{"compound": "zinc blende AlN co-doped with 12.5% B and 12.5% Gd on the cation sites", "system": "cell and ions relaxed to zero stress, single Al36B6Gd6N48 SQS cell", "method": "DFT (LDA)", "remark": "not checked against measurements", "energy difference from the wurtzite phase, E − E_wurtzite [meV per formula unit]": 37.9}
{"compound": "BCl3 on unpassivated, bare Ni(100)", "system": "coverage 1.04 per nm², reacted: split into BCl (on Ni) and 2 × Cl (on Ni), 2 B-Cl bonds opened", "method": "rev-vdW-DF2", "remark": "the same calculation in r2SCAN+rVV10 missed its lab check; other products may be lower", "energy of reactive adsorption from the gas phase, negative for exothermic adsorption [eV]": -3.73}
{"compound": "a-In-Zn-O (cation ratio In:Zn = 1:2)", "system": "O atom (bonded to 1 In and 3 Zn; 3.86 Å from the defect) at an O vacancy holding two H (charge +2; as one H on metal and a hydroxyl; the missing O was bonded to 1 In and 3 Zn; nearest metals Zn at 1.7 Å, In at 1.9 Å, Zn at 2.2 Å, Zn at 2.7 Å and In at 3.3 Å)", "method": "LAK on r²SCAN geometries", "remark": "such values missed their lab check; a learned potential made the glass", "oxygen-17 quadrupolar coupling C_Q [MHz]": 3.61}
{"compound": "reaction of Mo(CH2CHCH2)4 with HCOOH to form Mo(CH2CHCH2)3(HCOO) and CH3CHCH2 in the gas phase", "method": "ωB97X-D3(BJ)", "Δ‡S at 298 K and 1 bar (singlet PES, referenced to separated reactants) [J/(mol K)]": -150.5, "zero-point vibrational energy contribution to the enthalpy of activation from separated reactants along the singlet path [kJ mol⁻¹]": -12.5}
{"compound": "α-quartz germanium dioxide", "system": "Au interstitial defect", "method": "DD-RSH-CAM", "remark": "a lower state may be missing; spin-orbit coupling matters here, and is left out; less sure for a partly filled d or f shell; the host's gap may be too wide; this method missed its lab check", "(2+/+) CTL above the VBM [eV]": 2.81, "(2+/+) CTL below the CBM [eV]": 5.57, "(+/-) CTL above the VBM [eV]": 6.36, "(+/-) CTL below the CBM [eV]": 2.01}
{"compound": "freestanding (011)-oriented HfO2 thin film 8 cation layers thick, cut from the ferroelectric orthorhombic Pca2_1 phase", "system": "polar axis along c, 1×2 cell, OH⁻ added to the positive face and H⁺ to the negative face, 1 of each per 74 Å² cell", "method": "r²SCAN+rVV10", "remark": "not checked against measurements; the bare film is only metastable; sensitive to the arrangement of H", "ionization energy shift with respect to the bare film (referenced to the bulk band edge, average of both faces) [eV]": 0.49}
{"compound": "F on O's site in amorphous InGaZnO4 (cooled at 270 K/ps)", "system": "at an O site originally bonded to Zn at 1.87 Å, Zn at 1.98 Å, In at 2.08 Å, In at 2.22 Å, Fermi level at the conduction band minimum, against ½F2 and ½O2", "method": "DD-PBE0", "remark": "a learned potential made the glass; not checked against measurements; one site in one model", "defect formation energy E^f[X^q] for q = +1 [eV]": -0.74}
{"compound": "gas-phase reaction GeH3Ph → GeH2 + C6H6", "method": "ωB97M-V//PBE0-D3(BJ)", "remark": "not checked against measurements", "reaction Gibbs energy, ΔrG, at T = 700 K and p = 1 bar [kJ mol⁻¹]": 32}
{"compound": "hydroxylated cubic bixbyite Y2O3(111) (3.1 bridging OH/nm²)", "system": "In atom (in C2H6In; bonded to 2 C, and to 2 O of the surface) of the adsorbed product of the step O-H* + InMe3 → O-InMe2* + CH4, areal coverage of 0.52 per square nanometer", "method": "r²SCAN ΔSCF on r²SCAN+rVV10 geometries", "remark": "not checked against measurements; the product may have lower forms", "binding-energy shift ΔEB of the In 3d5/2 peak from In with 3 C neighbours in trimethylindium vapour [eV]": -2.09, "initial-state effect on the In 3d5/2 BE shift, referenced to In with 3 C neighbours in gas-phase trimethylindium [eV]": -0.90, "final-state relaxation contribution to the In 3d5/2 XPS shift relative to In bonded to 3 C in the gas-phase InMe3 molecule [eV]": -1.19}
{"compound": "one Si atom on free-standing monolayer 1H-WS2 with two S vacancies, one in each face and as close as they can be", "system": "position: landing site", "method": "r²SCAN+rVV10", "highest harmonic vibrational frequency of the guest (sheet fixed) [1/cm]": 415, "harmonic vib. freq. of the guest (2nd highest, frozen host) [1/cm]": 413, "3rd highest harmonic wavenumber of the guest with the sheet frozen [1/cm]": 372}
{"compound": "zinc blende AlN co-doped with 25% Mg and 25% Hf on the cation sites", "system": "cell and ions relaxed to zero stress, single Al24Mg12Hf12N48 SQS cell", "method": "HSE06 on r²SCAN+rVV10 geometries", "remark": "not checked against measurements", "energy difference from the wurtzite phase, E − E_wurtzite [meV per formula unit]": -23.8}
{"compound": "near-interfacial O vacancy in the Al2O3/InP(001) heterostructure (In-terminated substrate)", "system": "3.5 Å into the amorphous Al2O3 from interface 1, the upper cation-terminated (001) face of InP against Al2O3, at a site bonded to 3 Al", "method": "HISS", "remark": "one site in one model; shallow levels aren't counted; includes a wider rearrangement of the stack; a lower structure may be missing", "lowest-energy charge state over the entire InP bandgap [e]": 2}
{"compound": "Al diffusion along the Σ3 (112)[1-10] symmetric tilt grain boundary in fcc Cu", "method": "RPBE", "remark": "the same calculation in r2SCAN missed its lab check", "segregation energy relative to the most stable site in bulk Cu (negative = favourable) [eV]": -0.05}
{"compound": "CH3OH adsorbed on Si/Ti-terminated Ti5Si3(0001)", "method": "detailed balance with unit sticking on optB88-vdW//rev-vdW-DF2", "remark": "the same calculation in rev-vdW-DF2 missed its lab check on binding energies; the program warned about an electronic state", "desorption rate constant at 200 °C, log10(k/s⁻¹)": 5.2, "desorption rate constant at 300 °C, log10(k/s⁻¹)": 7.0, "desorption rate constant at 400 °C, log10(k/s⁻¹)": 8.3}
{"compound": "thermal ALD of RuAl on Al/Ru-terminated RuAl(110) from Ru(C6H6)(chd), then Al(C2H5)3", "system": "doses: 10 Pa for 2 s then 100 Pa for 10 s, with 5 s purges, chd: 1,3-cyclohexadiene", "method": "a mean-field microkinetic model on r²SCAN+rVV10//rev-vdW-DF2 (worse than guessing on published processes)", "remark": "this model missed its lab check; the model has no sink for the precursor's carbon, so any that stays limits growth; the slab's lower magnetic state isn't used; no growth of RuAl, with solid C favoured; that may be false, as this functional puts deposition too far uphill", "net Al deposition per ALD cycle at 200 °C [atoms/nm²]": 0.00, "net Ru deposition per ALD cycle at 200 °C [atoms/nm²]": 0.00, "net Al deposition per ALD cycle at 300 °C [atoms/nm²]": 0.00, "net Ru deposition per ALD cycle at 300 °C [atoms/nm²]": 0.00, "net Al deposition per ALD cycle at 400 °C [atoms/nm²]": 0.00, "net Ru deposition per ALD cycle at 400 °C [atoms/nm²]": 0.00}
{"compound": "F-covered monoclinic ZrO2(-111), 18.0 F atoms/nm²", "system": "reaction ZrH3* + F* + SiH4(g) → ZrH4* + SiH3F(g) at a top Zr atom (originally bonded to 6 F; already out on the surface, 6.4 Å from its lattice site), rebuilt surface geometry, in-plane cell area 1.33 nm²", "method": "HSE06-D3(BJ)//r²SCAN+rVV10", "remark": "not checked against measurements; includes a rearrangement of the surface; the surface has many rebuilt forms, and lower ones may exist; the surface is metastable, as it has a lower form", "reaction energy of the ligand's uptake [eV]": 0.91}